We ran PBE on VMgPI in P4/mmm and found that its net moment is 0.00 μB per atom.

When LiYZr₂O₆ (lithium yttrium zirconium oxide) in Amm2 is calculated with SevenNet-0 (machine-learned potential), the lowest optical phonon at the zone centre (negative if imaginary) is -184.4 cm⁻¹.

When NaSbSe₂ in R3̄m is calculated with PBEsol, the volume is 25.3 Å³ per atom.

When CaSnO₂ (calcium tin oxide) in P4mm is calculated with rev-vdW-DF2, the lattice constant a is 3.971 Å, the lattice constant c is 4.443 Å, the density is 4.521 g/cm³ and the mean distance to the nearest neighbour is 2.216 Å.

We ran PBE on YTaO₄ (yttrium tantalum oxide) in P2₁ (ε_biax = -1% in the (010) plane) and found that its longest distance from Ta to its first shell of neighbours is 2.177 Å and its strain normal to the (010) plane is 0.690 %.

We ran GW (G0W0@PBE) on SeS₂ in C2 and found that its calculated band gap is 2.17 eV.

We ran r2SCAN+rVV10 on InAlP₂ (indium aluminum phosphide) in P4̄m2 (uniaxial [001] strain of +0.5%) and found that its energy relative to the unstrained cell is 0.133 meV/atom and its uniaxial stress, positive in tension is 0.366 GPa.

When B₅P₃N₂ in R3m is calculated with r2SCAN, the mean electron mass is 0.43 electron masses.

When CdSe in Fm-3m (+3.6% uniaxial strain along [111]) is calculated with PBEsol (remark: doubtful), the density of states within about 0.2 eV of the Fermi level is 0.169 states/eV per atom.

We ran PBE on 1T-IrTe₂ (remark: doubtful: it includes the strain energy of another functional's geometry) and found that its energy relative to the pyrite structure is -28.02 meV/atom.

When Al₄As₃P in P4̄3m is calculated with r2SCAN, the hole mass (harmonic mean over directions) is 0.288 m_e.

We ran r2SCAN on IrCu3 in Cmmm and found that its lattice constant a is 2.678 Å, its lattice constant b is 4.410 Å, its lattice constant c is 8.567 Å, its density is 12.56 g/cm³, its mean distance to the nearest neighbour is 2.483 Å and its shortest distance from Ir to its first shell of neighbours is 2.580 Å.

When GeSiO4 in Cmmm (+1.5% biaxial strain in the (001) plane, other dimensions held) is calculated with PBE (remark: without LO-TO splitting), the top optical phonon is 817 cm⁻¹.

When ScInYN₃ (scandium indium yttrium nitride) in P3̄m1 (biaxially strained by +1.5% in the (0001) plane, cell otherwise fixed) is calculated with PBE, the calculated smallest direct gap is 1.035 eV.

We ran Stillinger-Weber (force field) on HgZnSeTe in Pmm2 (ε_biax = +1.5% in the (001) plane) and found that its volume is 28.3 Å³ per atom.

We ran PBE on SnPbGe₂ (tin lead germanide) in R3m and found that its density is 6.164 g/cm³, its mean distance to the nearest neighbour is 2.718 Å, its lattice constant a is 4.475 Å, its lattice constant c is 21.96 Å and its mean distance from the Pb site to its 4 nearest neighbours is 2.767 Å.

We ran PBE on In₂PAs in R3m and found that its energy of formation is -0.23 eV per atom.

When MgTi₂O₅ (magnesium titanium oxide) in Pmmn is calculated with r2SCAN+rVV10, the calculated band gap is 3.51 eV. When MgTi2O5 (Cmcm) is measured, the band gap is 3.6 eV (298 K).

We ran r2SCAN on SnGe (tin germanide) in I4̄m2 (uniaxial [110] strain of +1%) and found that its density of states at the Fermi level is 0.411 states/eV per atom, its mean Fermi velocity is 13.13 10⁵ m/s, its energy relative to the unstrained cell is 0.810 meV/atom and its uniaxial stress, positive in tension is 1.188 GPa.

We ran PBE on tetragonal SnK₂Cl₆ in P4/mnc (ε_biax = +3.6% in the (001) plane) and found that its energy relative to the unstrained cell is 2.615 meV/atom and its mean in-plane stress, positive in tension is 0.350 GPa.

We ran PBEsol on Au2MnGeS4 in I-42m and found that its density of states within about 0.2 eV of the Fermi level is 0.139 states/eV per atom, its spin polarisation near the Fermi level is 21.42 % and its largest spin moment on one atom is 4.062 μB.

When ZrTi₃Si₄ (zirconium titanium silicide) in Pmc2₁ (ordering with Pmc21 symmetry, 30% of pairs unlike) is calculated with r2SCAN, the density is 4.632 g/cm³, the mean distance to the nearest neighbour is 2.499 Å, the lattice constant a is 3.678 Å, the lattice constant b is 10.16 Å and the lattice constant c is 6.661 Å.

We ran PBE on TiPtSi (titanium platinum silicide) in F4̄3m and found that its shear modulus (Hill average) is 67.73 GPa, its Young's modulus (Hill average) is 178.7 GPa, its elastic constant C11 is 224.7 GPa, its elastic constant C12 is 135.2 GPa and its elastic constant C44 is 89.41 GPa.

We ran PBEsol on Mg₃Al₂O₆ (magnesium aluminum oxide) in R3m (ε_biax = -0.8% in the (0001) plane) (remark: doubtful) and found that its hole mass (harmonic mean over directions) is 4.012 m_e.

When the Pt-Cu compound PtCu₆ in R3̄m (ε_biax = -2% in the (0001) plane) is calculated with GFN1-xTB (tight binding), the energy relative to the unstrained cell is 4.430 meV/atom and the mean in-plane stress, positive in tension is -2.618 GPa.

When FeCoPtNi in Pmmm (+1% biaxial strain in the (001) plane) is calculated with PBE, the density of states within about 0.2 eV of the Fermi level is 0.734 states/eV per atom, the mean Fermi velocity is 3.598 10⁵ m/s, the spin polarisation near the Fermi level is -52.83 %, the largest spin moment on one atom is 2.915 μB, the energy relative to the unstrained cell is 2.241 meV/atom and the mean in-plane stress, positive in tension is 2.981 GPa.

When KAgI₂ (potassium silver iodide) in P3̄m1 is calculated with PBEsol, the lowest optical phonon at the zone centre (negative if imaginary) is 51.88 cm⁻¹.

When In₅GaP₆ (indium gallium phosphide) in P31m is calculated with PBEsol, the transverse speed of sound in a polycrystal is 2.701 km/s and the elastic Debye temperature is 309.2 K.

When Ge₂HfTiO₆ in I4mm is calculated with PBEsol, the energy of formation is -2.28 eV per atom.

When HfPdGe (hafnium palladium germanide) in P4/nmm is calculated with PBEsol, the density of states within about 0.2 eV of the Fermi level is 0.691 states/eV per atom.

We ran r2SCAN on KBiTi₂O₆ (potassium bismuth titanium oxide) in P4/mmm (remark: doubtful) and found that its hole mass (harmonic mean over directions) is 1.520 m_e.

We ran PBEsol on KBiHf₂O₆ (potassium bismuth hafnium oxide) in Amm2 (under 15 GPa pressure) and found that its lattice constant a is 8.040 Å, its lattice constant b is 5.614 Å, its lattice constant c is 5.675 Å, its density is 9.090 g/cm³ and its mean distance to the nearest neighbour is 2.085 Å.